DFT results

[DFT (LDA)] Pt2In3Al in Cmmm: electronic density of states near the Fermi level (within about 0.4 eV) = 0.392 states/eV per atom
[PET-OMat-S+D3(BJ) (machine-learned potential)] AuLiTe4 in P2/c, (010) surface, 8.8 Å film: specific surface energy = 0.48 J m⁻²
[PBE+D3(BJ)] TiSn2Se6 in P-3m1, substitutional phosphorus on the selenium site (P(Se)) (site 2 of 3), 16.7% P: unit-cell edge length a = 3.732 Å, unit-cell edge length c = 17.15 Å, ⟨d⟩ from the doped site to its 3 NNs = 2.509 Å, per-atom volume change ΔV/V0 = -4.651 %
[DFT-PBE] Co2HfSi2 in I4/mmm: atomic volume = 13.3 Å^3/atom
[DFT-PBE] MgPt2In3 in R3m, substitutional copper on the platinum site (Cu(Pt)) (next to 5 In and 3 Mg), 1 in 8: unit-cell edge length a = 4.536 Å, unit-cell edge length c = 22.26 Å, ⟨d⟩ from the doped site to its 8 NNs = 2.760 Å, per-atom volume change ΔV/V0 = -0.396 %
[DFT-PBE] ordered Ga0.5Al0.5As in Pmn21, (100)-oriented surface, 4.1 Å film: electron affinity χ = 3.70 eV
[DFT-PBE] YSc2In2N5 in Imm2: formation energy from the elements = -0.95 eV atom⁻¹
[DFT (LDA)] Ge2SiC in R3m, (11-20)-oriented surface, 5.3 Å film: ⟨dNN⟩ = 1.994 Å, film thickness (nucleus to nucleus) = 4.656 Å, minimum distance between any two atoms = 1.777 Å
[DFT-PBE] zinc-blende Si0.5Ge0.5 in F-43m, (110)-oriented surface, 7.9 Å film, hydrogen-capped: valence band maximum below the vacuum level = 4.60 eV
[DFT-r2SCAN] TaV2B6 in R-3m: atomic volume = 8.3 Å^3/atom
[DFT-PBE] TiTaMo6 in P4/mmm, substitutional lead on the titanium site (Pb(Ti)), 1 in 4: unit-cell edge length a = 4.515 Å, unit-cell edge length c = 6.390 Å, ⟨d⟩ from the doped site to its 8 NNs = 2.829 Å, per-atom volume change ΔV/V0 = 1.487 %
[HSE06@PBE] ordered InSe0.5S0.5 in P63mc, freestanding sheet, 1 layer: theoretical direct gap Eg,dir = 2.533 eV
[DFT-HSE06] Sn3SiC4 in P-43m, neutral Si vacancy, 32-atom cell: theoretical HOMO-LUMO gap = 0.188 eV, net spin magnetization integrated over the cell = 3.999 μB, highest spin magnetic moment among all atomic sites = 0.398 μB
[PET-OMat-S+D3(BJ) (machine-learned potential)] YSc4N5 in C2/m, (100)-oriented surface, 4.7 Å film: specific surface energy = 3.47 J m⁻²
[DFT-r2SCAN] Mg4ZnO5 in C2/m, (100) surface, 4.3 Å film: electron affinity χ = 3.67 eV
[DFT-PBE] Y2Sc3AlN6 in C2/m, (010) surface, 9.7 Å film: electron affinity χ = 2.01 eV
[rev-vdW-DF2] NiPtO4 in P2/m, freestanding sheet, 2 layers: valence band maximum below the vacuum level = 7.54 eV
[PBE0@PBE] BiSbSTe2 in R3m, freestanding sheet, 2 layers: theoretical energy gap = 1.24 eV
[DFT-PBE] PdNiB in Pmn21, (100) surface, 7.7 Å film: ⟨dNN⟩ = 1.989 Å, film thickness (nucleus to nucleus) = 6.231 Å, minimum distance between any two atoms = 1.930 Å
[MACE-MPA-0 (machine-learned potential)] Hf3Zr2TiN6 in C2/m: formation energy from the elements = -1.77 eV atom⁻¹
[DFT-r2SCAN] LiScS2 in R-3m, substitutional phosphorus on the sulfur site (P(S)), 1 in 26 (remark: doubtful): net spin magnetization integrated over the cell = 1 μB, highest spin magnetic moment among all atomic sites = 0.392 μB
[PET-OMAD-S (machine-learned potential)] CuS2 in Pa-3, neutral S interstitial, 24-atom cell, S-rich: formation energy E_f = 2.78 eV
[DFT-PBEsol] LaRu3SiSb in P-6m2: theoretical energy gap = 0.00 eV
[DFT-PBEsol] ScTaGa2As2 in F222, (110)-oriented surface, 6.6 Å film: ⟨dNN⟩ = 2.588 Å, film thickness (nucleus to nucleus) = 6.983 Å, minimum distance between any two atoms = 2.498 Å